Computed values

Be$_5$O$_5$H in Cm, temperature: 300, grain: 20 by Boltzmann equation in the hybrid HSE06 -> mean relative phonon linewidth at 300 K (BTE, HSE06) 69.77 %
NH$_4$In$_4$Br$_5$ in P$\bar{4}$ by r2SCAN+rVV10 -> net magnetization 0.00 Bohr magnetons per atom
PdGeSe(010) surface in Pca2$_1$ by r2SCAN+rVV10 -> E$_{surf}$ 0.76 J m⁻²
ScTiCuAl$_4$Si in Pmm2 by PBEsol -> atomic volume 15.1 A^3/atom
W-Fe-Zn compound WFe$_2$Zn in Fm$\bar{3}$m, (210)-oriented surface by r2SCAN -> E$_{surf}$ 2.72 J m⁻²
aluminum zirconium sulfide AlZr$_2$S$_4$ in Fd$\bar{3}$m by r2SCAN -> net magnetization 0.00 Bohr magnetons per atom
MgSi$_2$B$_2$ in P$\bar{3}$m1 by LDA -> G 96 GPa, elastic modulus 230 GPa
lithium tantalum zinc arsenide Li$_3$TaZn$_2$As$_4$ in P$\bar{4}$2m, no spin by HSEsol -> formation enthalpy -0.56 eV atom⁻¹
stannite-type Cu$_2$HgGeS$_4$ by r2SCAN -> bulk modulus B$_0$ 77 GPa
scandium nickel boride Sc$_4$NiB$_6$ in Cmmm by r2SCAN -> atomic volume 11.1 A^3/atom
RbNaMgBr2Cl2 in Pmc21 by r2SCAN -> formation enthalpy -1.99 eV atom⁻¹
Zn$_4$Te$_3$S(230) surface in Pmn2$_1$ by r2SCAN -> E$_{surf}$ 0.30 J m⁻²